DFT results

interstitial O atom in the vicinity of the a-HfO2/a-In2O3 interface (in a-In2O3, 1.0 Å from interface 1, bonded to 1 Hf + 2 In for q = +2 and 2 Hf + 2 In for q = -2) was studied in hybrid DFT (HSE06) (remark: one site in one model; a metastable level; the glass itself may hold the carrier; the defect moves or rebonds away from this site; not converged with the cell's size; this method missed its lab check; includes rebonding), where its vertical charge transition level above the VBM of amorphous In2O3 (charge +1 → +2) equals -0.05 eV, its lattice relaxation energy following the vertical +1 → +2 transition equals 1.81 eV and its configuration-coordinate difference ΔQ between the +2 and +1 charge states equals 18.8 amu^½ Å.